{"compound": "p-chloranil (C6Cl4O2)", "system": "external pressure of 4.5 GPa", "method": "rVV10", "remark": "doubtful", "effective mass of electrons [mₑ]": 2.23}
{"compound": "cubic F6LiNiRb2", "space_group": "#225", "system": "ferromagnetic configuration", "method": "r²SCAN", "density of states within about 0.4 eV of the Fermi energy [states/eV per atom]": 0.263, "spin polarisation near the Fermi level [%]": 98.66, "largest local spin magnetic moment μ_spin [μB]": 0.977}
{"compound": "H2Ca2O3", "space_group": "P-3m1", "system": "+1.6% uniaxial strain along [11-20], other dimensions held", "method": "r2SCAN+rVV10", "avg. NN distance rNN [Å]": 1.565, "shortest Ca–neighbor distance in the first coordination shell [Å]": 2.336, "maximum first-shell Ca–neighbour separation r_max [Å]": 2.452}
{"compound": "monoclinic AgAsCsRb", "space_group": "#11", "method": "MACE-MPA-0 (machine-learned potential)", "formation energy [eV/atom]": -0.36}
{"compound": "cubic As4Zr3", "space_group": "#220", "method": "GGA-PBEsol", "density of states within about 0.4 eV of the Fermi energy [states/eV per atom]": 0.263}
{"compound": "zinc-blende magnesium selenide", "space_group": "#216", "system": "sheared by +2.25% between the [001] and [110] axes", "method": "GGA-PBEsol", "orientationally averaged effective hole mass (harmonic average) [mₑ]": 0.524, "E_strain [meV per atom]": 0.932, "shearing stress [GPa]": 0.506}
{"compound": "cubic Cu3S4Sb", "space_group": "#215", "system": "-3% equibiaxial strain in (110)", "method": "WC", "density of states within about 0.2 eV of the Fermi energy [states/eV per atom]": 0.233}
{"compound": "Sr2CaIrSe6", "space_group": "P21/c", "method": "MACE-MPA-0 (machine-learned potential)", "bulk elastic modulus [GPa]": 34}
{"compound": "cubic Be3HgS4", "space_group": "#215", "method": "DFT-LDA", "orientationally averaged effective hole mass (harmonic average) [mₑ]": 0.555, "polycrystalline shear modulus in the Voigt-Reuss-Hill approximation [GPa]": 41.23, "E_VRH [GPa]": 107.5, "single-crystal elastic constant C11 [GPa]": 132.5, "single-crystal elastic constant C12 [GPa]": 70.78}
{"compound": "tetragonal CaP2Pd4Si2Y", "space_group": "#99", "method": "DFT-LDA", "volume [Å^3/atom]": 16.0}
{"compound": "Bi9Se4S2", "space_group": "P-1", "method": "r²SCAN", "formation energy [eV/atom]": -0.20}
{"compound": "Hf4InGa", "space_group": "Cmmm", "system": "-1.2% uniaxial strain along [010]", "method": "PET-OMat-S (machine-learned potential)", "E_strain [meV per atom]": 0.490, "longitudinal stress in uniaxial tension (+) or compression (−) [GPa]": -0.637}
{"compound": "tetragonal Br2Cl4CsRbRh", "space_group": "#119", "method": "MS-PBEl", "density of states within about 0.2 eV of the Fermi energy [states/eV per atom]": 0.661, "spin polarisation near the Fermi level [%]": -86.52, "largest local spin magnetic moment μ_spin [μB]": 0.553}
{"compound": "orthorhombic Co4Ni2PdPt", "space_group": "#65", "system": "external pressure of 10 GPa", "method": "r²SCAN", "density of states within about 0.2 eV of the Fermi energy [states/eV per atom]": 0.763, "spin polarisation near the Fermi level [%]": -64.65, "polycrystalline shear modulus in the Voigt-Reuss-Hill approximation [GPa]": 99.86, "E_VRH [GPa]": 265.2, "largest local spin magnetic moment μ_spin [μB]": 2.048, "Poisson's ratio (Voigt–Reuss–Hill average)": 0.328}
{"compound": "tetragonal CuPtZr4", "space_group": "#97", "system": "+2% equibiaxial strain in (100)", "method": "MACE-MPA-0 (machine-learned potential)", "E_strain [meV per atom]": 5.288, "average in-plane stress (tensile positive) [GPa]": 2.045}
{"compound": "tetragonal MgP2Pb", "space_group": "#122", "system": "+1.6% strain applied along the [001] axis", "method": "GLLB-SC", "orientationally averaged effective hole mass (harmonic average) [mₑ]": 0.263}
{"compound": "rhombohedral LaN2Zr", "space_group": "#166", "method": "SG4", "density of states within about 0.2 eV of the Fermi energy [states/eV per atom]": 0.265, "average vF [10⁵ m/s]": 7.457}
{"compound": "Pd3TeSSe4", "space_group": "P3m1", "system": "+0.5% biaxial strain in the (0001) plane", "method": "r²SCAN", "density of states within about 0.2 eV of the Fermi energy [states/eV per atom]": 0.417}
{"compound": "Ca2Ir3As4", "space_group": "P4mm", "system": "on the lattice of Ca2Co3As4", "method": "mBEEF", "density of states within about 0.2 eV of the Fermi energy [states/eV per atom]": 0.338}
{"compound": "trigonal GeSi5", "space_group": "#164", "system": "under uniaxial strain of +2% in the [0001] direction, other dimensions fixed", "method": "CHGNet 0.3.0 (machine-learned potential)", "E_strain [meV per atom]": 2.375, "longitudinal stress in uniaxial tension (+) or compression (−) [GPa]": 1.665}
{"compound": "monoclinic C12H4Br4O2", "space_group": "#14", "system": "external pressure of 6 GPa", "method": "rVV10", "softest optical mode frequency at q = 0 (negative if unstable) [cm-1]": 51.86}
{"compound": "hexagonal Au3Co2Ti3", "space_group": "#189", "system": "external pressure of 4 GPa", "method": "GGA-PBEsol", "volume [Å^3/atom]": 14.3}
{"compound": "trigonal N2OTi2", "space_group": "#164", "method": "GGA-PBEsol", "remark": "without LO-TO splitting", "top zone-centre optical mode [cm-1]": 679}
{"compound": "cubic AlPtRhRu", "space_group": "#216", "method": "HSEsol", "computed energy band gap [eV]": 0.00}
{"compound": "wolframite InTaO4", "space_group": "P2/c", "method": "DFT-LDA", "remark": "doubtful: it includes the strain energy of another functional's geometry", "formation energy [eV/atom]": -2.70}
{"compound": "monoclinic AsFO4Ti", "space_group": "#12", "system": "constrained to the HfAsO4F lattice", "method": "HSE", "avg. NN distance rNN [Å]": 1.738, "average Ti-site bond length (8 nearest neighbors) [Å]": 2.243}
{"compound": "cubic GeIr3", "space_group": "#225", "method": "DFT-LDA", "volume [Å^3/atom]": 14.2}
{"compound": "trigonal Hg2Sb2Zn", "space_group": "#156", "system": "+0.5% equibiaxial strain in (0001)", "method": "r²SCAN", "lattice parameter a [Å]": 4.405, "unit cell dimension c [Å]": 7.820, "ρ [g/cm^3]": 8.972, "avg. NN distance rNN [Å]": 2.875, "shortest Sb–neighbor distance in the first coordination shell [Å]": 2.779, "maximum first-shell Sb–neighbour separation r_max [Å]": 3.150}
{"compound": "L12 TiPd3", "space_group": "Pm-3m", "system": "-2.4% uniaxial strain along [111]", "method": "r²SCAN", "density of states within about 0.2 eV of the Fermi energy [states/eV per atom]": 0.491, "average vF [10⁵ m/s]": 2.320, "E_strain [meV per atom]": 8.438, "longitudinal stress in uniaxial tension (+) or compression (−) [GPa]": -7.597}
{"compound": "tetragonal Co8Ga2InTi2Zn3", "space_group": "#139", "system": "constrained to the Ti2Rh8Zn3InGa2 lattice", "method": "WC", "computed energy band gap [eV]": 0.00}
{"compound": "cubic Fe2SnZr", "space_group": "#225", "method": "r²SCAN", "remark": "doubtful: a missing or small moment may come from starting with too little spin, or none", "effective mass of electrons [mₑ]": 1.14}
{"compound": "Mn2CuAu3", "space_group": "Cmmm", "method": "r²SCAN", "magnetization M [Bohr magnetons per atom]": 0.00}